Computed values

According to a fit to the RPA's screening (on r2SCAN's bands), Zn$_{2}$AsN$_{3}$ (space group Cmc2$_{1}$, #36) has a range-separation parameter of 1.43 Å⁻¹.